First-principles data

sodium trifluoroberyllate in P2_1
functional: DFT (r2SCAN)
electronic permittivity: 1.78

NbCdCsTe4 in I-4
functional: DFT (r2SCAN)
formation energy: -0.68 eV per atom

KSb(BO3)2 in R-3, gap: HSE06, wavelength: 589, thickness: 500
functional: DFT (r2SCAN)
computed Kane energy of the transition across the least direct gap: 2.34 eV

Rb2P2S6 in Immm
functional: r2SCAN+rVV10
density: 2.65 g/cm³
energy above competing phases: -69 meV/atom
cohesive energy: 3.54 eV/atom

alpha-lithium aluminium oxide, gap: G0W0
functional: the Bethe-Salpeter equation (on r2SCAN's bands)
binding energy of the lowest singlet exciton by the Bethe-Salpeter equation: 0.786 eV
height of the first bright exciton above the lowest singlet: 0.000 meV
separation of the lowest singlet from the first that isn't dark: 0.000 meV
height of the lowest singlet exciton above the lowest triplet: 271.7 meV

CuFeS2 in P-4m2
functional: r2SCAN+rVV10
holes' distance to the next band at their edge: 0.12 eV
electrons' least distance to the next band, among the states near their edge: 0.18 eV
holes' least distance to the next band, among the states near their edge: 0.12 eV

Zn2SbBF4 in Pna2_1
functional: r2SCAN+rVV10 with independent particles and HSE06's gap, at 589 nm
birefringence at 589 nm, if that lies below the direct gap: 0.155
refractive index at 589 nm, if that lies below the direct gap: 2.17

Pd3CaSr2P3 in P-62m
functional: DFT (r2SCAN)
density: 5.42 g/cm³
energy above competing phases: 12 meV/atom
cohesive energy: 4.24 eV/atom
states at Fermi level: 0.42 per eV per atom

Sr3BiN in Pm-3m
functional: strained cells' stresses (r2SCAN+rVV10)
longitudinal modulus, as AMSET was given it: 105 GPa

Pt3ZnO6 in Cmmm
functional: DFT (r2SCAN)
net magnetic moment: 0.00 μB per atom

Rh2YB2 in I4/mmm
functional: DFT (r2SCAN)
lowest plasma frequency of any direction: 4.52 eV
highest plasma frequency of any direction: 5.98 eV
root-mean-square Fermi velocity: 7.30 10⁵ m/s
resistivity times mean free path: 14.6 10⁻¹⁶ Ω m²
resistivity times mean free path, along the best axis: 11.0 10⁻¹⁶ Ω m²
resistivity times mean free path, along the worst axis: 17.5 10⁻¹⁶ Ω m²

GaLaGeI in R-3m, temperature: 300
functional: Boltzmann equation in PET-MAD, on a structure that the potential relaxed and DFT didn't
mean lattice thermal conductivity at 300 K by the Boltzmann equation in a learned potential: 4.06 W/(m K)
mean lattice thermal conductivity with one isotope of each element at 300 K by the Boltzmann equation in a learned potential: 4.09 W/(m K)
mean width of the phonons, as a share of their frequency, at 300 K by the Boltzmann equation in a learned potential: 1.2 %
share of the lattice thermal conductivity that is tunnelling between modes at 300 K by the Boltzmann equation in a learned potential: 1 %
free path beyond which half of the heat is carried at 300 K by the Boltzmann equation in a learned potential: 55.2 nm

CsCl-type lanthanum monoantimonide in Pm-3m
functional: r2SCAN+rVV10
net magnetic moment: 0.00 μB per atom

BiTlCs2Br6 in Fm-3m
functional: r2SCAN+rVV10
formation energy: -1.36 eV per atom

NaSbBr2F2 in Cmm2
functional: HSE06, on the structure from r2SCAN
electronic permittivity in HSE06: 3.20

tantalum(IV) telluride in R3m
functional: r2SCAN+rVV10
density: 8.75 g/cm³
cohesive energy: 4.86 eV/atom
lab value: TaTe2 (monoclinic, C2/m): density 9.4 g/cm³ (298 K)